First-principles data

formula; symmetry; case; functional; remark; defect formation energy [eV]
Ca2MnSbO6; C2/m; neutral O vacancy (3-fold site), 40-atom cell, from the pure elements; DFT-PBEsol; not the ground state; 3.11
monoclinic InClBr2; C2; neutral antisite bromine on the chlorine sublattice, 32-atom supercell, referenced to the pure elements; PBEsol+D3(BJ); doubtful: it includes the strain energy of another functional's geometry; 0.15
orthorhombic Gd2NCl3; Pbcn; neutral nitrogen vacancy, 24-atom supercell, referenced to the pure elements; SevenNet-l3i5 (machine-learned potential); -; 4.55
trigonal Hf4ZrS9Te; P3m1; neutral sulfur vacancy (site 8 of 9), 45-atom supercell, referenced to the pure elements; r²SCAN+rVV10+SOC; doubtful: it includes the strain energy of another functional's geometry; 4.02
hexagonal Y2Ir3Ga; P63/mmc; neutral iridium vacancy, 36-atom supercell, referenced to the pure elements; r²SCAN+D3(BJ)-ATM+SOC; doubtful: it includes the strain energy of another functional's geometry; 2.42
tetragonal Ba2LaTi2O7; I4/mmm; neutral carbon interstitial, 24-atom supercell, referenced to the pure elements; DFT-r2SCAN; -; 3.50
triclinic Pb7SnSe8; P-1; neutral lead vacancy (site 3 of 4), 32-atom supercell, referenced to the pure elements; OFR2; doubtful: it includes the strain energy of another functional's geometry; 1.63
rhombohedral ordered GaP0.375As0.625; R3m; neutral arsenic vacancy (site 1 of 5), 48-atom supercell, referenced to the pure elements; DFT-r2SCAN; doubtful; 3.70
orthorhombic Ru3CoNi2Al6; Amm2; neutral antisite cobalt on the aluminum sublattice (next to 6 Al, 4 Ni and 4 Ru), 24-atom supercell, referenced to the pure elements; DFT-r2SCAN; -; 1.88
tetragonal NbRu2Cu; P4/mmm; neutral antisite copper on the niobium sublattice, 32-atom supercell, referenced to the pure elements; r²SCAN+SOC; -; 2.40
monoclinic Hf2Zr3C2N3; Cm; neutral nitrogen self-interstitial, 30-atom supercell, referenced to the pure elements; DFT-HSE06; doubtful: it includes the strain energy of another functional's geometry; 2.37
trigonal Nb2Mo2S7Se; P3m1; neutral sulfur vacancy (site 6 of 7), 36-atom supercell, referenced to the pure elements; TM; doubtful: it includes the strain energy of another functional's geometry; 3.52
rhombohedral Pd2AuSn4; R-3m; neutral antisite gold on the palladium sublattice, 28-atom supercell, referenced to the pure elements; DFT-r2SCAN; -; 0.88
hexagonal CaYPd4Ga2; P-6m2; neutral calcium vacancy, 32-atom supercell, referenced to the pure elements; DFT-PBEsol; -; 3.39
orthorhombic Ga2Al4P3As3; Pmm2; neutral antisite gallium on the aluminum sublattice (site 1 of 4), 24-atom supercell, referenced to the pure elements; DFT-r2SCAN; -; 0.39
hexagonal Sr5Al5Sn; P-6m2; neutral strontium vacancy (16-fold site), 44-atom supercell, referenced to the pure elements; DFT (LDA); doubtful: it includes the strain energy of another functional's geometry; 1.90
tetragonal LaInO; P4/nmm; neutral hydrogen interstitial, 24-atom supercell, referenced to the pure elements; AM05; doubtful: it includes the strain energy of another functional's geometry; -0.04
YCu4Zn2; I4/mmm; neutral Y-on-Cu antisite, 28-atom cell, from the pure elements; DFT (LDA); doubtful: it includes the strain energy of another functional's geometry; 0.91
triclinic CdHgZnSe3; P1; neutral antisite cadmium on the mercury sublattice (site 1 of 2), 24-atom supercell, referenced to the pure elements; BLYP; doubtful: it includes the strain energy of another functional's geometry; -0.90
hexagonal Ti3AlN2; P63/mmc; neutral nitrogen vacancy, 48-atom supercell, referenced to the pure elements; vdW-DF2; doubtful: it includes the strain energy of another functional's geometry; 3.40
monoclinic Zn6SeTe5; Cm; neutral antisite selenium on the tellurium sublattice (site 4 of 5), 36-atom supercell, referenced to the pure elements; DFT (LDA); doubtful: it includes the strain energy of another functional's geometry; -0.22
tetragonal Si5C3; I-42m; neutral carbon vacancy (site 1 of 2), supercell of 40 atoms, under carbon-rich conditions; DFT-HSE06; doubtful: it includes the strain energy of another functional's geometry; 3.41
orthorhombic Ti2NbSi6; C222; neutral silicon vacancy (14-fold site), 36-atom supercell, referenced to the pure elements; PET-MAD-S 1.6 (machine-learned potential); -; 2.04
rhombohedral Ge6C; R3m; neutral germanium vacancy (site 4 of 12), supercell of 42 atoms, under carbon-rich conditions; SevenNet-l3i5 (machine-learned potential); -; 0.62
triclinic AuCu5Sn5Bi; P1; neutral gold self-interstitial, 24-atom supercell, referenced to the pure elements; DFT-r2SCAN; doubtful; 0.58
AlVO4; Pnc2; neutral O vacancy (next to 1 Al and 1 V), 24-atom cell, from the pure elements; DFT-PBEsol; -; 4.43
TiSn2; Fddd; neutral Ti vacancy, 36-atom cell, Ti-rich; r²SCAN+SOC; doubtful: it includes the strain energy of another functional's geometry; 1.79
Ge2SbSe3; P-1; neutral Ge vacancy (3-fold site), 36-atom cell, from the pure elements; DFT-HSE06; doubtful: it includes the strain energy of another functional's geometry; 0.96
SnPt2S4Se2; P3m1; neutral S vacancy (site 4 of 4), 36-atom cell, from the pure elements; rVV10; -; 2.12
CsCuSe4; P212121; neutral Ar interstitial, 48-atom cell, from the pure elements; DFT-r2SCAN; -; 1.23
trigonal In3Al3P4As2; P3m1; neutral phosphorus vacancy (site 2 of 4), 36-atom supercell, referenced to the pure elements; SevenNet-l3i5 (machine-learned potential); -; 3.46
tetragonal YMn8Fe4; I4/mmm; neutral manganese vacancy (10-fold site), 26-atom supercell, referenced to the pure elements; DFT-r2SCAN; doubtful: the cell may not be fully relaxed; 1.14